Q: What does DFT-PBEsol give for the band of the Si-O stretch of OH bonded to Si (mixed with the motion of the slab's own bonds; bend of OH bonded to Si; the lower in wavenumber of 2 such; 2 modes per cell) at the reacting site after the step O-Hf(C5H5)2Cl* + H2O → O-Hf(C5H5)2(OH)* + HCl (earlier: HfCp2Cl2 binds at O-H and loses Cl as HCl) on α-cristobalite SiO2(101) with 4.9 single silanols per nm² (1.6 nm² cell) (remark: such values missed their lab check in r2SCAN+rVV10; another conformer than in r2SCAN+rVV10; the product may have lower forms)?
A: The intensity-weighted band center in the harmonic approximation is 889 cm⁻¹.